With PET-OMAD-S (machine-learned potential), we obtain for Zn3TiRh4 in P4/mmm a lowest zone-center optical phonon frequency (negative if imaginary) of 98.93 cm⁻¹.
With LDA, we obtain for Nb4Au3 in P6/mmm (remark: doubtful) a DOS near E_F (about ±0.2 eV) of 0.982 states/eV per atom.
With HISS, we obtain for CdMg2S2Se in R3m (remark: without LO-TO splitting) a top zone-centre optical mode of 350 cm⁻¹.
With r²SCAN, we obtain for Ba3B2Sn3O12 in P-62m a static dielectric constant of 13.1.
With PBEsol+DMFT, we obtain for TiNiIrSn in I-4m2 a largest local d moment surviving at long times in the paramagnet of 0.360 μB, a maximum short-time (τ = 0) d-shell moment of 1.577 μB and an effective mass enhancement of 1.639.
With r2SCAN+D3(BJ)-ATM, we obtain for RbNaZnS2 in C2/c (remark: doubtful: it includes the strain energy of another functional's geometry) a formation enthalpy of -1.27 eV/atom.
With r2SCAN+D4, we obtain for Cd5HgSe3Te3 in P3m1 a calculated minimum vertical band gap of 0.326 eV.
Calculations on In7PAs4Sb2 in R3m with HSE yield a calculated band-gap energy of 0.00 eV.
Calculations on TaRu2Al in I-4m2 with r2SCAN+rVV10 yield a formation enthalpy of -0.43 eV/atom.
With LDA, we obtain for ordered Hg0.4Zn0.6S in R3m an elastic stiffness coefficient c13 of 54.20 GPa, an elastic stiffness coefficient c33 of 142.1 GPa, an elastic stiffness coefficient c44 of 22.58 GPa, an isotropic Poisson ratio (VRH) of 0.348, a longitudinal wave velocity of the polycrystalline aggregate of 4.263 km s⁻¹ and an isotropic aggregate V_S of 2.058 km s⁻¹.
With optB88-vdW, we obtain for VAu5 in P2/m ((001) biaxial strain, ε = +1.5%) a net magnetization of 0.00 μB/atom.
With MEAM (force field), we obtain for NiAl3 in C2/m (+2% uniaxial strain parallel to [100]) an E(ε) − E(0) of 4.753 meV per atom and an applied uniaxial stress (σ > 0 for tension) of 1.720 GPa.
With HSE, we obtain for NiAuPb2 in P-3m1 ((10-10) biaxial strain, ε = -3.6%) a calculated band-gap energy of 0.00 eV.
Calculations on ZnTl2SnAs4 in I-42m with GGA-PBEsol yield a lowest zone-center optical phonon frequency (negative if imaginary) of 38.53 cm⁻¹.
Calculations on HgPbS2 in P-4m2 with AM05 yield a calculated minimum vertical band gap of 1.008 eV.
With PBEsol+SOC, we obtain for LiRh2Mg in Fm-3m a DOS near E_F (about ±0.2 eV) of 1.082 states/eV per atom and an average band velocity magnitude at E_F of 3.648 10⁵ m/s.